interstitial H2 in an amorphous In–Ga–Zn oxide with atomic ratio In:Ga:Zn = 4:2:3 | DD-PBE0 (remark: a learned potential made the glass; not checked against measurements) | scatter (one standard deviation) among sites beside voids of the lowest single-step reaction barrier from H2 to one H on a metal atom and an OH group in charge state 0 0.08 eV | spread (1σ) over sites adjacent to voids in the lowest barrier for an elementary H2 diffusion step at charge 0 0.71 eV